Within DFT-r2SCAN, Sr2FeCrAsO3 in P4/nmm (at 300 K) is found to have an a-axis lattice thermal conductivity of 7.0 W/(m·K), a LTC along the b-axis of 7.0 W/(m·K) and a lattice thermal conductivity along the c axis of 3.3 W/(m·K).
Within DFT-r2SCAN, LiBa₄Sb₃O₁₂ in Im3̄m, #229 is found to have an average energy of the polar longitudinal-optic modes of 55 meV.